Computed values

Crystal & Symmetry & System & Theory & Remark & Result \\
\hline
BeZn₂CdSe₄ & P-42m, no. 111 & - & r2SCAN & - & volume 23 Å^3/atom \\
ordered CuGa₀.₅Al₀.₅S₁.₅Se₀.₅ & P1, no. 1 & - & r2SCAN & - & directional harmonic mean hole mass ⟨1/m_h*⟩⁻¹ 0.554 m_0 \\
InB₂P₂Sb & P3m1, no. 156 & at the lattice parameters of GaB₂P₂Sb & r2SCAN & - & near-Fermi-level density of states (DOS, window half-width ≈ 0.2 eV) 0.132 states/eV per atom \\
Sn₃TeSe₅ & R3, no. 146 & - & r2SCAN+rVV10 & doubtful: it relaxed to a cell whose proportions differ from the given one's by over 8% & compression modulus 31 GPa \\
CaBi2HfO6 & R3 & -1.2% biaxial strain in the (0001) plane & r2SCAN & - & strain energy per atom 2.950 meV/atom; mean biaxial stress (tension positive) -2.681 GPa \\
NiAs-type titanium monosulfide & - & (10-10)-plane biaxial strain: -2.4% & HISS & without LO-TO splitting & highest optical phonon frequency at Γ 381 cm⁻¹ \\
Ba₂CoAuN & P4/mmm, no. 123 & - & rev-vdW-DF2 & - & near-Fermi-level density of states (DOS, window half-width ≈ 0.2 eV) 0.481 states/eV per atom \\
SnPtS₃Se & C2/m, no. 12 & - & revM11 & - & calculated band gap 6.0 eV \\
NbIrIn & P-62m, no. 189 & - & PET-OMat-S (machine-learned potential) & without LO-TO splitting & highest optical phonon frequency at Γ 216 cm⁻¹ \\
MgAg3B & P63/mmc & on the lattice of MgRh3B & r2SCAN & - & near-Fermi-level density of states (DOS, window half-width ≈ 0.2 eV) 0.192 states/eV per atom \\
BaVF6 & R-3m & - & PBEsol+U+SOC & - & largest atomic spin magnetic moment 0.965 μB; largest orbital moment magnitude on any atom 0.003 μB \\
In₄NP₃ & Pmm2, no. 25 & - & PET-OMat-S (machine-learned potential) & without LO-TO splitting & highest optical phonon frequency at Γ 458 cm⁻¹ \\